First-principles data

Within r²SCAN, Al6Ba4O13 (space group I-43m, No. 217) is found to have a weighted surface energy γ̄ (Wulff shape) of 1.26 J m⁻², a particle flatness (Wulff model) of 1, a particle elongation (Gibbs–Wulff construction) of 1, a sphericity of the equilibrium crystal shape of 0.98 and a formation energy of a 5 nm nanoparticle of -3.092 eV atom⁻¹.
Zr4Pb2C3 (space group R-3m) was studied in r²SCAN, where its weighted surface energy γ̄ (Wulff shape) equals 0.56 J m⁻², its fraction of the Wulff shape covered by the predominant {hkl} family equals 71 %, its particle flatness (Wulff model) equals 5.22, its particle elongation (Gibbs–Wulff construction) equals 1, its sphericity of the equilibrium crystal shape equals 0.58 and its formation energy of a 5 nm nanoparticle equals -0.637 eV atom⁻¹.
Within r²SCAN, calcium disilicide (CaSi2) (space group P63/mmc, No. 194) (face: (0 0 1)) is found to have a weighted surface energy γ̄ (Wulff shape) of 0.52 J m⁻², a fraction of the Wulff shape covered by the predominant {hkl} family of 100 %, a particle flatness (Wulff model) of 1, a particle elongation (Gibbs–Wulff construction) of 1.06, a sphericity of the equilibrium crystal shape of 0.89 and a formation energy of a 5 nm nanoparticle of -0.262 eV atom⁻¹.
Within r2SCAN+rVV10, Ga2ZnLiNaTe5 (space group P212121, No. 19) is found to have a weighted surface energy γ̄ (Wulff shape) of 0.40 J m⁻², a fraction of the Wulff shape covered by the predominant {hkl} family of 36 %, a particle flatness (Wulff model) of 1.1, a particle elongation (Gibbs–Wulff construction) of 1.09, a sphericity of the equilibrium crystal shape of 0.94 and a formation energy of a 5 nm nanoparticle of -0.555 eV atom⁻¹.
Dion–Jacobson layered perovskite Nb3Ba2CsO10 was studied in r²SCAN, where its weighted surface energy γ̄ (Wulff shape) equals 0.49 J m⁻², its fraction of the Wulff shape covered by the predominant {hkl} family equals 62 %, its particle flatness (Wulff model) equals 3.18, its particle elongation (Gibbs–Wulff construction) equals 1, its sphericity of the equilibrium crystal shape equals 0.72 and its formation energy of a 5 nm nanoparticle equals -2.974 eV atom⁻¹.
palmierite-type Nb2Ba3O8 was studied in r²SCAN, where its weighted surface energy γ̄ (Wulff shape) equals 0.64 J m⁻², its fraction of the Wulff shape covered by the predominant {hkl} family equals 29 %, its particle flatness (Wulff model) equals 1, its particle elongation (Gibbs–Wulff construction) equals 1.08, its sphericity of the equilibrium crystal shape equals 0.96 and its formation energy of a 5 nm nanoparticle equals -3.075 eV atom⁻¹.
Within r2SCAN+rVV10, cobalt oxyhydroxide (CoO2H) (space group P63/mmc, No. 194) (face: (0 0 1)) is found to have a weighted surface energy γ̄ (Wulff shape) of 1.43 J m⁻², a fraction of the Wulff shape covered by the predominant {hkl} family of 49 %, a particle flatness (Wulff model) of 2.03, a particle elongation (Gibbs–Wulff construction) of 1, a sphericity of the equilibrium crystal shape of 0.83 and a formation energy of a 5 nm nanoparticle of -1.188 eV atom⁻¹.
Within r2SCAN+rVV10, Cd30Hg4Te (space group P3, No. 143) is found to have a weighted surface energy γ̄ (Wulff shape) of 0.44 J m⁻², a fraction of the Wulff shape covered by the predominant {hkl} family of 55 %, a particle flatness (Wulff model) of 2.26, a particle elongation (Gibbs–Wulff construction) of 1 and a formation energy of a 5 nm nanoparticle of 0.092 eV atom⁻¹.
Within r2SCAN+rVV10, W7Mo4Tc2Pb (space group Cmcm) is found to have a weighted surface energy γ̄ (Wulff shape) of 0.94 J m⁻², a fraction of the Wulff shape covered by the predominant {hkl} family of 81 %, a particle flatness (Wulff model) of 7.83, a particle elongation (Gibbs–Wulff construction) of 1.01, a sphericity of the equilibrium crystal shape of 0.49 and a formation energy of a 5 nm nanoparticle of 0.275 eV atom⁻¹.
Within r²SCAN, Ta2La2O7Cl2 (space group P42/m, No. 84) is found to have a weighted surface energy γ̄ (Wulff shape) of 0.40 J m⁻², a fraction of the Wulff shape covered by the predominant {hkl} family of 80 %, a particle flatness (Wulff model) of 1, a particle elongation (Gibbs–Wulff construction) of 2.37, a sphericity of the equilibrium crystal shape of 0.78 and a formation energy of a 5 nm nanoparticle of -3.185 eV atom⁻¹.
NaLi5Mo2Te3Se4 (space group P312) was studied in r2SCAN+rVV10, where its weighted surface energy γ̄ (Wulff shape) equals 0.30 J m⁻², its fraction of the Wulff shape covered by the predominant {hkl} family equals 68 %, its particle flatness (Wulff model) equals 4.43, its particle elongation (Gibbs–Wulff construction) equals 1 and its formation energy of a 5 nm nanoparticle equals -0.852 eV atom⁻¹.
Within r²SCAN, Ta3Ca2KO10 (space group P21/m, No. 11) (remark: with most of the surface rearranged) is found to have a weighted surface energy γ̄ (Wulff shape) of 0.60 J m⁻², a fraction of the Wulff shape covered by the predominant {hkl} family of 62 %, a particle flatness (Wulff model) of 3.3, a particle elongation (Gibbs–Wulff construction) of 1.03, a sphericity of the equilibrium crystal shape of 0.70 and a formation energy of a 5 nm nanoparticle of -3.094 eV atom⁻¹.
Within r²SCAN, Zn8Fe17Mg (space group P4/m, No. 83) is found to have a weighted surface energy γ̄ (Wulff shape) of 1.72 J m⁻², a fraction of the Wulff shape covered by the predominant {hkl} family of 34 %, a particle flatness (Wulff model) of 1, a particle elongation (Gibbs–Wulff construction) of 1.16, a sphericity of the equilibrium crystal shape of 0.94 and a formation energy of a 5 nm nanoparticle of 0.184 eV atom⁻¹.
V2BeO6 (space group I41/acd, No. 142) was studied in PBEsol, where its weighted surface energy γ̄ (Wulff shape) equals 0.39 J m⁻², its fraction of the Wulff shape covered by the predominant {hkl} family equals 69 %, its particle flatness (Wulff model) equals 1, its particle elongation (Gibbs–Wulff construction) equals 1.11, its sphericity of the equilibrium crystal shape equals 0.80 and its formation energy of a 5 nm nanoparticle equals -2.377 eV atom⁻¹.
Within r²SCAN, SnWO4 (space group P213) is found to have a weighted surface energy γ̄ (Wulff shape) of 0.27 J m⁻², a particle flatness (Wulff model) of 1, a particle elongation (Gibbs–Wulff construction) of 1, a sphericity of the equilibrium crystal shape of 0.95 and a formation energy of a 5 nm nanoparticle of -1.961 eV atom⁻¹.
perovskite AlTi3C was studied in r²SCAN, where its weighted surface energy γ̄ (Wulff shape) equals 2.27 J m⁻², its fraction of the Wulff shape covered by the predominant {hkl} family equals 65 %, its particle flatness (Wulff model) equals 1, its particle elongation (Gibbs–Wulff construction) equals 1, its sphericity of the equilibrium crystal shape equals 0.92 and its formation energy of a 5 nm nanoparticle equals -0.397 eV atom⁻¹.
WTi2Si6 (space group P6222, No. 180) was studied in r²SCAN, where its weighted surface energy γ̄ (Wulff shape) equals 1.96 J m⁻², its fraction of the Wulff shape covered by the predominant {hkl} family equals 57 %, its particle flatness (Wulff model) equals 1, its particle elongation (Gibbs–Wulff construction) equals 1.09, its sphericity of the equilibrium crystal shape equals 0.96 and its formation energy of a 5 nm nanoparticle equals -0.262 eV atom⁻¹.
Within r²SCAN, AlPt2Ba2 (space group Fdd2, No. 43) is found to have a weighted surface energy γ̄ (Wulff shape) of 0.63 J m⁻², a fraction of the Wulff shape covered by the predominant {hkl} family of 27 %, a particle flatness (Wulff model) of 1.02, a particle elongation (Gibbs–Wulff construction) of 1.08, a sphericity of the equilibrium crystal shape of 0.97 and a formation energy of a 5 nm nanoparticle of -0.723 eV atom⁻¹.
Au (space group P63/mmc) was studied in r2SCAN+rVV10, where its weighted surface energy γ̄ (Wulff shape) equals 0.97 J m⁻², its particle flatness (Wulff model) equals 1.12, its particle elongation (Gibbs–Wulff construction) equals 1, its sphericity of the equilibrium crystal shape equals 0.89 and its formation energy of a 5 nm nanoparticle equals 0.260 eV atom⁻¹. As measured, Au (fcc, Fm-3m) has a mean surface energy of 1.4 J/m² (solid surface tension).
inverse perovskite Ba3SiO was studied in r2SCAN+rVV10, where its weighted surface energy γ̄ (Wulff shape) equals 0.61 J m⁻², its fraction of the Wulff shape covered by the predominant {hkl} family equals 62 %, its particle flatness (Wulff model) equals 1.03, its particle elongation (Gibbs–Wulff construction) equals 1.03, its sphericity of the equilibrium crystal shape equals 0.92 and its formation energy of a 5 nm nanoparticle equals -1.296 eV atom⁻¹.
Within r²SCAN, Os4YSr2NaSi4 (space group P4/mmm, No. 123) is found to have a weighted surface energy γ̄ (Wulff shape) of 0.64 J m⁻², a fraction of the Wulff shape covered by the predominant {hkl} family of 72 %, a particle flatness (Wulff model) of 4.97, a particle elongation (Gibbs–Wulff construction) of 1, a sphericity of the equilibrium crystal shape of 0.62 and a formation energy of a 5 nm nanoparticle of -0.397 eV atom⁻¹.
Within r²SCAN, Bi3GdO6 (space group P-4, No. 81) is found to have a weighted surface energy γ̄ (Wulff shape) of 0.27 J m⁻², a fraction of the Wulff shape covered by the predominant {hkl} family of 84 %, a particle flatness (Wulff model) of 1, a particle elongation (Gibbs–Wulff construction) of 2.64 and a formation energy of a 5 nm nanoparticle of -1.785 eV atom⁻¹.
Within r2SCAN+rVV10, CsLaTe2 (space group Cmcm) is found to have a weighted surface energy γ̄ (Wulff shape) of 0.35 J m⁻², a fraction of the Wulff shape covered by the predominant {hkl} family of 31 %, a particle flatness (Wulff model) of 1.53, a particle elongation (Gibbs–Wulff construction) of 1.3, a sphericity of the equilibrium crystal shape of 0.83 and a formation energy of a 5 nm nanoparticle of -1.592 eV atom⁻¹.
Na6O9S2 (space group Fm-3m, No. 225) was studied in PBEsol, where its weighted surface energy γ̄ (Wulff shape) equals 0.24 J m⁻², its fraction of the Wulff shape covered by the predominant {hkl} family equals 100 %, its particle flatness (Wulff model) equals 1, its particle elongation (Gibbs–Wulff construction) equals 1, its sphericity of the equilibrium crystal shape equals 0.85 and its formation energy of a 5 nm nanoparticle equals -1.755 eV atom⁻¹.